Calculated properties

1. TiH on the mixed nitrogen/titanium-terminated TiN (100) surface: r2SCAN+rVV10//rev-vdW-DF2 (remark: the same calculation in rev-vdW-DF2 missed its lab check) ΔE_form with Ti(s) and H2(g) as reference states 1.37 eV
2. β-Ga2O3 (C2/m, No. 12), oxygen interstitial next to substitutional aluminum on the gallium site (O_{i}–Al_{Ga}), charge +1, spin 1/2, on the Ga site with 6 O at a mean 2.00 Å, about C1 symmetry, nucleus: O with 1 O at 1.31 Å and 1 Al at 1.91 Å, part of the defect and with the most spin: DD-PBE0 on HSE06 geometries ¹⁷O A_iso -49.3 MHz, oxygen-17 anisotropic hyperfine constant b, defined by A∥ = a + 2b -93.5 MHz, ¹⁷O quadrupole coupling constant 14.9 MHz, Voronoi spin population of the atom 0.515 electrons